| compound | space group | case | functional | remark | isotropic ²⁷Al hyperfine coupling a [MHz] | axial ²⁷Al hyperfine coupling b (A∥ = a + 2b) [MHz] |
|---|---|---|---|---|---|---|
| wurtzite AlN | P63mc | B on Al's site next to O on N's site, charge 0, spin 1/2, about Cs symmetry, nucleus: Al with 4 N at 1.87 to 1.92 Å, 3.09 Å from the atom with the most spin, mean of 2 alike | DD-PBE0 on HSE06 geometries | the isotropic part lacks core polarization | 15.2 | 1.17 |
| theta-aluminum oxide | - | vacancy-H pair (Vac_Al–H_i), charge +1, spin 3/2, on the Al site with 4 O at a mean 1.77 Å, about Cs symmetry, nucleus: Al with 4 O at 1.75 to 1.80 Å, 3.38 Å from the atom with the most spin, mean of 2 alike | hybrid DFT (HSE06) | the isotropic part lacks core polarization | -4.83 | 0.27 |